Computed values

We ran PBEsol (partly with r2SCAN force constants) + T-matrix on the Se_O defect in sapphire (Al2O3) (q = +4, Se displaced from the lattice site on relaxation, similar to a vacancy–interstitial complex) (remark: not checked against measurements; the defect's scattering is probably a little low; a charged defect's resonance can depend on the cell's size) and found that its first (lowest) phonon-scattering resonance frequency, from phase shifts, whether sharp or broad is 3.4 THz.
When W on C's site in 4H-SiC [P63mc] (4H polytype, hexagonal (h) C site, charge +3, 1 unpaired electron, W relaxed off the site, like an interstitial beside a vacancy) is calculated with r2SCAN + T-matrix (remark: not checked against measurements; the defect's scattering is probably a little low; a charged defect's resonance can depend on the cell's size; leaves out scattering by the defect's spin or reorientation), the first (lowest) phonon-scattering resonance frequency, from phase shifts, whether sharp or broad is 2.6 THz.
When the Si_O defect in bixbyite In2O3 [Ia-3, No. 206] (q = +4, Si displaced from the lattice site on relaxation, similar to a vacancy–interstitial complex) is calculated with PBEsol (partly with r2SCAN force constants) + T-matrix (remark: not checked against measurements; the defect's scattering is probably a little low; a charged defect's resonance can depend on the cell's size), the first (lowest) phonon-scattering resonance frequency, from phase shifts, whether sharp or broad is 1.5 THz.
When the B_Se defect in ZnSe (net charge: -1, number of unpaired electrons: 2) is calculated with r2SCAN + T-matrix (remark: not checked against measurements; the defect's scattering is probably a little low; a charged defect's resonance can depend on the cell's size; leaves out scattering by the defect's spin or reorientation), the first (lowest) phonon-scattering resonance frequency, from phase shifts, whether sharp or broad is 2.9 THz.
We ran r2SCAN + T-matrix on the Ta_i defect in GaAs (net charge: +2, number of unpaired electrons: 3) (remark: not checked against measurements; the defect's scattering is probably a little low; a charged defect's resonance can depend on the cell's size; leaves out scattering by the defect's spin or reorientation) and found that its first (lowest) phonon-scattering resonance frequency, from phase shifts, whether sharp or broad is 3.1 THz.
We ran HSE06 (partly with r2SCAN force constants) + T-matrix on Si on N's site in BN [F-43m] (charge -1) (remark: not checked against measurements; the defect's scattering is probably a little low; a charged defect's resonance can depend on the cell's size) and found that its first (lowest) phonon-scattering resonance frequency, from phase shifts, whether sharp or broad is 13 THz.
When the Au_Al defect in AlN (net charge: +1, number of unpaired electrons: 3) is calculated with PBEsol (partly with r2SCAN force constants) + T-matrix (remark: not checked against measurements; the defect's scattering is probably a little low; a charged defect's resonance can depend on the cell's size; leaves out scattering by the defect's spin or reorientation; from a small supercell, whose images affect the defect strongly), the first (lowest) phonon-scattering resonance frequency, from phase shifts, whether sharp or broad is 2.2 THz.
We ran HSE06 (partly with r2SCAN force constants) + T-matrix on F on C's site in C [Fd-3m] (charge +1) (remark: not checked against measurements; from a small supercell, whose images affect the defect strongly) and found that its first (lowest) phonon-scattering resonance frequency, from phase shifts, whether sharp or broad is 8.5 THz.
We ran r2SCAN + T-matrix on the Ge_Zn defect in ZnInGaO4 [R3m, No. 160] (ordered model, q = +2) (remark: not checked against measurements; the defect's scattering is probably a little low; a charged defect's resonance can depend on the cell's size; the real, disordered material conducts heat much less well) and found that its first (lowest) phonon-scattering resonance frequency, from phase shifts, whether sharp or broad is 4.1 THz.
We ran PBEsol (partly with r2SCAN force constants) + T-matrix on the As_B defect in zinc-blende BP [F-43m, No. 216] (q = +2) (remark: not checked against measurements; from a small supercell, whose images affect the defect strongly) and found that its first (lowest) phonon-scattering resonance frequency, from phase shifts, whether sharp or broad is 4.9 THz.
We ran r2SCAN + T-matrix on the S_N defect in GaN (q = +1) (remark: not checked against measurements; the defect's scattering is probably a little low; a charged defect's resonance can depend on the cell's size) and found that its first (lowest) phonon-scattering resonance frequency, from phase shifts, whether sharp or broad is 4.0 THz.
We ran HSE06 (partly with r2SCAN force constants) + T-matrix on the C_i defect in β-Si3N4 [P63/m, No. 176] (q = -2) (remark: not checked against measurements; the defect's scattering is probably a little low; a charged defect's resonance can depend on the cell's size; this method makes the pure crystal's conductivity far too high) and found that its first (lowest) phonon-scattering resonance frequency, from phase shifts, whether sharp or broad is 5.2 THz.